First-principles data

Compound	Space group	Case	Method	Result
RuSi	Pm-3m	Ti on Si's site	r2SCAN	relaxation volume in a 216-site supercell 3.3 Å3; shortest defect–Ru distance 2.57 Å; Bader charge of the Ti defect atom 1.48 e
Al5W	P6322	interstitial C	r2SCAN	relaxation volume in a 216-site supercell 8.0 Å3; shortest defect–Al distance 1.97 Å